Compound, Symmetry, Case, Functional, Remark, Result
amorphous SiO₂ with an orthorhombic Hf₀.₅Zr₀.₅O₂(100) overlayer, -, O atom (bonded to 1 Zr at 1.93 Å and 1 Hf at 1.94 Å with an angle of 126°; 2.5 Å from the defect's centre; 0.5 Å into the orthorhombic Hf0.5Zr0.5O2 from the interface) at an O vacancy (charge 0; 3.0 Å into the orthorhombic Hf0.5Zr0.5O2 from the interface) in a stack, r2SCAN ΔSCF on HSE06 geometries, atoms' shifts narrowly missed their lab check; one small model of the interface; the alloy is an ordered stand-in, O 1s core-level binding-energy shift relative to the mean line inside the defect-free orthorhombic Hf₀.₅Zr₀.₅O₂ -0.60 eV
the gas-phase protolysis InCl3 + CH3CH2OH → In(CH3CH2O)Cl2 + HCl, -, -, collision-limit rate theory on ωB97M-V//ωB97X-D3(BJ), "this method missed its lab check on rates; no saddle was found, and the real rate may be far lower", "log10 rate constant (upper bound, cm3 molecule-1 s-1, 100 °C, high-P limit) -20.6; log10 rate constant (upper bound, cm3 molecule-1 s-1, 200 °C, high-P limit) -18.4; log10 rate constant (upper bound, cm3 molecule-1 s-1, 300 °C, high-P limit) -16.9; log10 rate constant (upper bound, cm3 molecule-1 s-1, 400 °C, high-P limit) -15.9"
"initially bare NiAl(110), then modified (added Cl: 4.3 per nm²)", -, "recoil ejection of Cl from the surface, kick along the outward normal to the Cl atom, which has 1 Cl-Ni and 1 Cl-Al bonds to the surface and is outermost, 0.92 nm² cell at 0 K", r2SCAN molecular dynamics, "not checked against measurements; the fragment may still share charge with the slab where its flight was stopped; from the kinematics of one elastic head-on hit from behind, so not a sputtering threshold", lowest helium-ion bombardment energy capable of producing the threshold recoil 10.5 eV; lowest neon-ion bombardment energy capable of producing the threshold recoil 4.16 eV; lowest argon-ion bombardment energy capable of producing the threshold recoil 3.86 eV; lowest krypton-ion bombardment energy capable of producing the threshold recoil 4.60 eV; lowest xenon-ion bombardment energy capable of producing the threshold recoil 5.74 eV; threshold electron energy for knock-on ejection 58.8 keV
antipolar Pbca phase of ZrO₂ with Y substituted on 12.5% of the cation sites and 3.12% of the O sites vacant for charge compensation, -, "polar-phase (001) in-plane lattice, ε∥ = +2%, this phase in its lowest-energy epitaxial orientation, single quasirandom Zr₂₈Y₄O₆₂ supercell", HSE06 on r2SCAN+rVV10 geometries, not checked against measurements; a more distorted form of the stress-free polar phase is lower, energy above the polar Pca2_1 film -23.0 meV per formula unit
"substrate-free HfO₂ film with a thickness of 6 cation layers, cut parallel to the (111) plane of the polar Pca21 crystal", -, "polarization along c, 1 OH⁻ added on the face P points toward and 1 H⁺ on the face it points away from, 2 La replacing Hf with 1 O vacancy per 45 Å² cell, dopants in the first cation layer of the face P points toward", r2SCAN+rVV10, not checked against measurements, mean doping-induced bond-vector change in cation layer 1 from the positive polar face 0.53 Å; mean doping-induced bond-vector change in cation layer 2 from the positive polar face 0.12 Å; mean doping-induced bond-vector change in cation layer 3 from the positive polar face 0.03 Å; mean doping-induced bond-vector change in cation layer 4 from the positive polar face 0.01 Å; mean doping-induced bond-vector change in cation layer 5 from the positive polar face 0.00 Å; mean doping-induced bond-vector change in cation layer 6 from the positive polar face 0.00 Å
"etch reaction of GeH(GeH₃)₂-GeH₃ with NH₄⁺/HF₂⁻ (germanium cluster model, Ge-Ge bond breaking, aqueous)", -, "3 extra explicit H2O, [preassociated etchant] = 1 M, direct route, no adduct", ωB97M-V/SMD//B3LYP-D4, "this method missed its lab check; rough, as its top isn't a saddle; ωB97M-V's barriers for Ge and SiGe are far above those from measured etch rates", "effective activation Gibbs energy at 25 °C (maximum rise above the lowest preceding minimum, reactants included) 156.6 kJ/mol; common logarithm of the transition-state theory (TST) rate per bond per second with 1 molar pre-associated etchant at 25 °C -14.6"
"reaction in which OH⁻ cleaves the Ti–N bond of Ti(OH)₃-NHTi(OH)₃, a model fragment of an oxidised titanium nitride surface, in an aqueous medium", -, "hydrolytic pathway, 1 M etchant, 3 added explicit waters", ωB97M-V/SMD//B3LYP-D4, "this method missed its lab check; the metal has fewer neighbors than in many solids, so may react far more easily than its film; the metal may hold too few waters; ωB97M-V's barriers on metals are below measured ones; forms with a further bridge, which can be much lower, were left out", "effective activation Gibbs energy at 25 °C (maximum rise above the lowest preceding minimum, reactants included) 17.6 kJ/mol; log10 of the Eyring rate constant per bond (s⁻¹) at 25 °C and 1 M etchant 9.7"
wurtzite aluminum nitride, P6₃mc, "defect pair of a carbon-on-nitrogen substitution and a magnesium-on-aluminum substitution (C_N–Mg_Al), +1 charge state, S = 1/2, symmetry close to C1", DD-PBE0 on HSE06 geometries, this charge is never the stable one, total spin population on the Al atoms 0.09 electrons; total spin population on the C atoms 0.66 electrons; total spin population on the Mg atoms 0.04 electrons; total spin population on the N atoms 0.21 electrons
tungsten, Im3̄m, "randomly distributed substitutional Ag on W sites, concentration of 12.0 per 100 host sites, no thermal vibrations, isotropic average", r2SCAN + Kubo-Greenwood on PBEsol geometries, "spin-orbit coupling, which is left out, would probably raise it", residual resistivity ρ0 76.5 micro-ohm cm; residual electrical resistivity normalized by defect concentration 6.4 μΩ cm per % of sites
bare monoclinic-phase HfO₂ (1̄11) substrate, -, "surface Hf atom (bonded to 6 O, and to O of the adsorbate; 1.2 Å below the adsorbate-free surface's top heavy atom) beside reacted tBuOH (split into C4H9O (on Hf) and H (on O)), coverage = 0.76/nm2", r2SCAN on r2SCAN+rVV10 geometries, other products may be lower, "Bader effective charge of hafnium in the ground state 2.63 e; Bader atomic charge q(Hf) in the core-hole final state, hole charge counted 2.77 e"
"In(OH)₂(H₂O)–AsH₂ + H2O (aqueous In–As cleavage, InAs cluster model)", -, "extra explicit H2O: 2, medium: pure water, reaction: hydrolysis", B3LYP-D4/C-PCM, "this method missed its lab check; the metal has fewer neighbors than in many solids, so may react far more easily than its film; the metal may hold too few waters; ωB97M-V's barriers on metals are below measured ones", ΔG at 25 °C from the lower to the upper of the two points defining the ωB97M-V barrier 102.2 kJ/mol
Zr₂Al₂O₇ (amorphous), -, "one H2 molecule, diffusion bottleneck in a single cell, its center 1.78 Å from the closest atom of the guest-free glass, closest contact d(H–O) = 1.82 Å", r2SCAN+rVV10, "a learned potential made the glass; for the intact gas, which may also react with the glass; the gas only turns or shifts at the saddle", hop length d over the migration barrier 0.4 Å; max. net displacement of a matrix atom in the diffusion jump 0.9 Å; Em of that single hop from its higher-energy site (coarser settings) 0.11 eV; single-jump Ea from the more stable side (coarser settings) 0.13 eV